DFT results

r²SCAN+rVV10 gives Ra2HgBi2 in I4/mmm a formation enthalpy of -0.7 eV/atom.

r²SCAN predicts that FeLaN₂ in I4̄2d, tetragonal has a formation enthalpy of -0.8 eV/atom.